formula & symmetry & case & functional & result \\
\hline
CuSbS₃ & R3̄ & p-type transport & HSE06 + SOC & largest ratio of power factor to scattering time at 300 K 26 ×10¹⁰ W/(m K² s); largest ratio of power factor to scattering time at 600 K 54 ×10¹⁰ W/(m K² s); largest ratio of power factor to scattering time at 900 K 81 ×10¹⁰ W/(m K² s) \\
Sr₂InGaO₅ & Cmc2₁ & n-type conduction & HSE06 + SOC & largest ratio of power factor to scattering time at 300 K 2.4 ×10¹⁰ W/(m K² s); largest ratio of power factor to scattering time at 600 K 6.6 ×10¹⁰ W/(m K² s); largest ratio of power factor to scattering time at 900 K 12 ×10¹⁰ W/(m K² s) \\
InGeSe & R3̄m & n-type conduction & HSE06 + SOC & maximum PF/τ at 600 K with a Seebeck coefficient of at least 100 μV/K in magnitude 2.9 ×10¹⁰ W/(m K² s); maximum PF/τ at 900 K with a Seebeck coefficient of at least 100 μV/K in magnitude 6.3 ×10¹⁰ W/(m K² s) \\
Ca₂PtO₄ & Pbam & p-type transport & HSE06 + SOC & largest ratio of power factor to scattering time at 300 K 12 ×10¹⁰ W/(m K² s); largest ratio of power factor to scattering time at 600 K 26 ×10¹⁰ W/(m K² s); largest ratio of power factor to scattering time at 900 K 30 ×10¹⁰ W/(m K² s) \\